Calculated properties

one Sc atom on a free-standing pristine WS2 monolayer with the trigonal prismatic 1H structure, transition state for permeation through the layer by r²SCAN+rVV10 => distance from the sheet's mid-plane 0.47 Å, atoms-in-molecules (AIM) charge on Sc 1.50 e, Hirshfeld spin population of Sc, N↑ − N↓ 0.23 μ_B, total magnetisation 1 μ_B, shortest Sc–S interatomic distance 2.28 Å, shortest Sc–W interatomic distance 2.43 Å
F-substituted a-InGaZnO4 (initially bare, 1.7 O nm⁻² replaced, 2 F for each), reaction O(surface) + 2 HF(g) → 2 F(surface) + H2O(g), lateral cell area of 1.16 nm² by RPA@PBEsol//r²SCAN+rVV10 (remark: not checked against measurements; one patch of a glass that a learned potential made) => mean ΔE_rxn from zero up to this coverage -1.86 eV
EtCOOH adsorbed on bare Si(100), with buckled dimers (p(2×2)), not dissociated, surface concentration 0.85E14 cm-2 by RPBE-D3//r²SCAN+rVV10 (remark: the same calculation in r2SCAN+rVV10 missed its lab check) => adsorption energy (negative if bound) -1.10 eV
TiAlN2 [I41/amd], H trapped at a vacancy of Al, H next to 1 N, one Ti atom moved from its own site to a site of Al by r²SCAN (remark: rough, from a coarse k-mesh) => V_rel 0.5 Å^3
a-Si3N4 with 4.3 NH2/nm² and 4.3 NH/nm², 3-hexyne adsorbed, 10 Pa gas pressure, 1.16 nm² cell by transition-state theory on HSE06-D3(BJ)//r²SCAN+rVV10 (remark: not checked against measurements; one patch of a glass that a learned potential made; the slab has a lower form) => lg θ_eq for molecular adsorption at 250 °C, with no reactions considered -5.5
RhSi [P213], Si on Rh's site paired with one Rh vacancy by r²SCAN + transition-state theory with r²SCAN vibrations (remark: this method missed its lab check on diffusion in compounds; a lower path may exist) => log10 of the defect diffusion coefficient in cm²/s at 300 °C -24.9
beta-SiC, Si vacancy, 3C polytype, charge -1, spin 3/2, about Td symmetry, nucleus: Si with 4 C at 1.83 to 1.91 Å, 1.83 Å from the atom with the most spin, mean of 12 alike by PBEsol on HSE06 geometries (remark: the isotropic part lacks core polarization) => ²⁹Si a_iso 6.51 MHz, anisotropic HF interaction constant b for ²⁹Si (defined by A∥ = a + 2b) -0.19 MHz
amorphous HfO2 with 6.7×10¹⁴ OH/cm², reaction O-H* + Hf(MeCp)2Me2 → O-Hf(MeCp)Me2* + MeCpH (Hf(MeCp)2Me2 = dimethylbis(methylcyclopentadienyl)hafnium) at a full inhibitor layer of bis(dimethylamino)dimethylsilane (bound by SiMe2(NMe2)2 + H* → SiC4H12N* + C2H7N; 1.7 per nm²), less one molecule per cell,, 10 Pa gas pressure, 1.19 nm² cell by transition-state theory on ωB97M-V//r²SCAN+rVV10 (remark: not checked against measurements; a surface atom is drawn up, over an unknown barrier; an unconfirmed saddle; one patch of a glass that a learned potential made; with estimated vibrations) => log10(net TOF / s⁻¹) at 150 °C, without competing reactions -19.9, log10(net TOF / s⁻¹) at 250 °C, without competing reactions -15.3, log10(net TOF / s⁻¹) at 350 °C, without competing reactions -13.3
bare Mo(110) surface, reaction Mo(C6H6)2 → C12H11Mo* + H* (by C-H scission) at a full inhibitor layer of aniline (bound by aniline → C6H6N* + ½ H2; 2.6 per nm²), less one molecule per cell,, 10 Pa gas pressure, 1.54 nm² cell by transition-state theory on r²SCAN+rVV10 (remark: not checked against measurements; with estimated vibrations) => activation energy of the reaction from the adsorbed state, from the local Arrhenius slope at 250 °C 0.53 eV, log10 A (s⁻¹), reaction from the adsorbed state, 250 °C 13.1, log10 of the surface reaction rate constant relative to the adsorbed state, k in s⁻¹, T = 250 °C 8.0, log10 of the backward rate constant (s⁻¹) at 250 °C 3.0
a free-standing (101) film of 4 cation layers cut from polar orthorhombic (Pca21) Hf0.5Zr0.5O2, polar axis c, Hf and Zr in alternate planes, with 3 H2O taken up on each face and 1 × (H⁺ taken off on the positive face and H⁺ added on the negative face) per 37 Å² cell by one-shot HSE06 on r²SCAN+rVV10 orbitals and geometries (remark: not checked against measurements) => surface formation energy (mean of both faces, relative to the crystal and free H2O at 0 K) -0.04 J m-2, formation energy relative to monoclinic P21/c bulk and gas-phase H2O at 0 K 45.6 meV per cation, energy of the parent bulk crystal relative to the bulk monoclinic (P21/c) phase 66.1 meV per cation, change in total energy per cell when the adsorbate-free film takes up H2O (negative if stabilizing) -7.957 eV
chlorine incorporated in place of oxygen in an amorphous In-Ga-O network (In-to-Ga ratio of 1 to 5), at the oxygen site whose three bonds to gallium measured 1.87, 1.91 and 1.92 Å before defect formation by HSE06 (relaxed in HSE06) (remark: a learned potential made the glass; not checked against measurements; one site in one model) => O vacancy filling energy relative to ½Cl2 (q = 0 empty, q = +1 filled, E_F at the CBM, negative if exothermic) -1.43 eV, O vacancy filling energy relative to ½Cl2 (q = +2 empty, q = +1 filled, E_F at the CBM, negative if exothermic) -1.17 eV
reaction Al(CH3CH(CH2)CH3)* → Al* + CH3CH(CH2)CH3* on Al-terminated γ-TiAl(110) by harmonic transition-state theory on r²SCAN+rVV10//rev-vdW-DF2 (remark: the same calculation in rev-vdW-DF2 missed its lab check on barriers; the slab's lower magnetic state isn't used) => log10 k_fwd (s⁻¹) at 200 °C -1.9, log10 k_fwd (s⁻¹) at 300 °C 0.7, log10 k_fwd (s⁻¹) at 400 °C 2.5, common logarithm of the rate constant of the back reaction in s⁻¹ per site, at 300 °C and unit coverages 11.3
atomic Ti adsorbed on Si-terminated C54-TiSi2(111) precovered with 2.2 Ti(Cp) per nm², simulation cell of 1.82 nm² in the surface plane by optB88-vdW//rev-vdW-DF2 (remark: the same calculation in rev-vdW-DF2 missed its lab check on clean surfaces; the program warned about an electronic state; the clean surface's cell may differ in width) => coverage-induced change in adsorption energy from the clean surface (positive if weaker) 0.35 eV
amorphous multicomponent oxide with In, Ga and Zn cations in a mole ratio of 1:1:4, O atom (bonded to 1 In, 1 Ga and 1 Zn; 3.01 Å from the defect) at an O vacancy (charge +2; the missing O was bonded to 1 In, 1 Ga and 1 Zn; nearest metals In at 2.2 Å, Zn at 2.3 Å, Ga at 2.8 Å, Zn at 3.1 Å and Zn at 3.4 Å) by HSE06 on r²SCAN geometries (remark: such values missed their lab check; a learned potential made the glass) => ¹⁷O quadrupole coupling C_Q (eQV_zz/h) 4.30 MHz
Pca2₁ Hf0.5Zr0.5O2 with 3.12% Ca on cation sites, compensated by vacancies on 1.56% of O sites, ε = +3% (biaxial), (111) film, Zr16Hf15CaO63 SQS supercell, uniform P reversal, spacer and polar layers trading places by r²SCAN+rVV10 (remark: this method missed its lab check; real films switch at far lower fields) => intrinsic coercive field for forward switching, from the steepest slope of the energy path 11.6 MV/cm, backward intrinsic coercive field (maximum-slope estimate from the switching path) 10.7 MV/cm
splitting of adsorbed SiH3N(CH3)2 into adsorbed SiH2N(CH3)2 and one hydrogen adatom on the silicon-terminated (10-11) plane of hexagonal MoSi2 by harmonic transition-state theory on r²SCAN+rVV10//rev-vdW-DF2 (remark: the same calculation in rev-vdW-DF2 missed its lab check on barriers) => log10 k_fwd (s⁻¹) at 200 °C 6.9, log10 k_fwd (s⁻¹) at 300 °C 7.6, log10 k_fwd (s⁻¹) at 400 °C 8.2, log10 of the reaction probability per gas-surface collision at 300 °C -3.8
the reaction Ir(CH2CHCH)* → Ir* + CH2CHCH* on Ir(111) by harmonic transition-state theory on r²SCAN+rVV10//rev-vdW-DF2 (remark: the same calculation in rev-vdW-DF2 missed its lab check on barriers; the saddle has no imaginary mode on a rigid slab) => log10 k_fwd (s⁻¹) at 200 °C 3.0, log10 k_fwd (s⁻¹) at 300 °C 4.6, log10 k_fwd (s⁻¹) at 400 °C 5.7, common logarithm of the rate constant of the back reaction in s⁻¹ per site, at 300 °C and unit coverages 6.1
gas-phase dissociative ionization e⁻ + Ta(OEt)4 → Ta(OEt)3⁺ + OEt + 2 e⁻ by r²SCAN-D4//ωB97X-D3(BJ) (remark: not checked against measurements; a structure keeps a stray imaginary mode) => thermochemical threshold at 0 K 9.22 eV
reaction 4 CuAl2(s) + [CuI]3(g) → AlI3(s) + 7 CuAl(s) by r²SCAN+rVV10//rev-vdW-DF2 (remark: this method missed its lab check, putting depositions too far uphill) => electronic energy of reaction -5.38 eV, Gibbs free energy change at 200 °C for gaseous reactants and products each at 1 bar -4.24 eV, Gibbs free energy change at 300 °C for gaseous reactants and products each at 1 bar -4.02 eV, Gibbs free energy change at 400 °C for gaseous reactants and products each at 1 bar -3.80 eV
detachment of the CCHCHCHCH ring from Rh(cyclo[CCHCHCHCH])(CH2CHCHCH2)* on Rh(111), with the ring and Rh(CH2CHCHCH2) both remaining adsorbed by optB88-vdW//rev-vdW-DF2 (remark: this method puts whole depositions too far uphill) => surface reaction energy ΔE, each adsorbate in its own cell 0.91 eV
aqueous half-reaction [Fe(NH3)6]³⁺ + e⁻ ⇌ [Fe(NH3)6]²⁺ by PBE0-D3(BJ)/SMD//B3LYP-D4 with 12 explicit outer waters (remark: the method's mean absolute error on like measurements is 0.19 V) => standard reduction potential vs. SHE 0.95 V
the gas-phase dissociative electron attachment e⁻ + As(O)H → AsH + O⁻ by PBE0-D3(BJ)//ωB97X-D3(BJ) (remark: not checked against measurements) => thermochemical threshold at 0 K 3.04 eV
amorphous Al2O3 with 7.2×10¹⁴ OH/cm², reaction [C5HF6O2]* + MoCl5 → Cl* + [C5HF6O2]MoCl4* at a full inhibitor layer of hexafluoroacetylacetone (enol) (bound by Hhfac + OH* → C5HO2F6* + H2O; 2.7 per nm²), lateral cell area: 1.11 nm² by HSE06-D3(BJ)//r²SCAN+rVV10 (remark: not checked against measurements; from a constrained structure, not a true saddle; one patch of a glass that a learned potential made; the slab has a lower form) => E_TS − E(separated reactants) 3.58 eV, activation barrier from the adsorbed state 4.04 eV
ZnO, pair made of substitutional In on the Zn site and a Zn vacancy, charge +1, spin 1, about Cs symmetry, nucleus: O with 3 Zn at 2.00 to 2.02 Å, with the most spin, mean of 2 alike by PBEsol on HSE06 geometries => a_iso(¹⁷O) -8.62 MHz, electron–nuclear dipolar coupling constant T for ¹⁷O (A∥ = A_iso + 2T) -28.2 MHz, quadrupolar coupling constant χ of oxygen-17 -2.89 MHz, Voronoi spin population of the atom 0.424 electrons